DFT results

## baddeleyite-type HfO2, magnesium substitutional on hafnium next to a nitrogen substitutional on oxygen, charge +2, spin 1/2, on the O site with 3 Hf at a mean 2.08 Å, about C1 symmetry, nucleus: Hf with 7 O at 2.07 to 2.26 Å, 3.31 Å from the atom with the most spin
HSE06 hybrid DFT results
remark: the isotropic part lacks core polarization
principal ¹⁷⁷Hf hyperfine value (smallest in size): 18.8 MHz
principal ¹⁷⁷Hf hyperfine value (middle in size): 19.1 MHz
principal ¹⁷⁷Hf hyperfine value (largest in size): 26.3 MHz

## HfSiO4 (space group I41/amd), N on O's site next to a vacancy of O, charge +2, spin 1/2, about Cs symmetry, nucleus: Hf with 6 O at 2.00 to 2.21 Å and 1 N at 2.26 Å, 2.26 Å from the atom with the most spin
HSE06 hybrid DFT results
remark: the isotropic part lacks core polarization
principal ¹⁷⁷Hf hyperfine value (smallest in size): -17.9 MHz
principal ¹⁷⁷Hf hyperfine value (middle in size): -18.5 MHz
principal ¹⁷⁷Hf hyperfine value (largest in size): -21.0 MHz

## ordered Hf0.5Zr0.5O2 (space group Pc), nitrogen interstitial, polar orthorhombic phase, Hf and Zr in alternate (001) planes, charge -2, spin 1/2, about C1 symmetry, nucleus: Hf with 7 O at 2.06 to 2.35 Å and 1 N at 2.46 Å, 2.46 Å from the atom with the most spin
HSE06 hybrid DFT results
remark: this charge is never the stable one; the isotropic part lacks core polarization
principal ¹⁷⁷Hf hyperfine value (smallest in size): 25.0 MHz
principal ¹⁷⁷Hf hyperfine value (middle in size): 25.9 MHz
principal ¹⁷⁷Hf hyperfine value (largest in size): 40.1 MHz

## quartz (SiO2) (space group P3_221), hafnium substitutional on silicon next to a hydrogen interstitial, charge 0, spin 1/2, about C1 symmetry, nucleus: Hf with 4 O at 1.91 to 1.93 Å and 1 H at 2.34 Å, part of the defect, 2.34 Å from the atom with the most spin
HSE06 hybrid DFT results
remark: this charge is never the stable one; the isotropic part lacks core polarization
principal ¹⁷⁷Hf hyperfine value (smallest in size): -4.90 MHz
principal ¹⁷⁷Hf hyperfine value (middle in size): -5.30 MHz
principal ¹⁷⁷Hf hyperfine value (largest in size): 7.51 MHz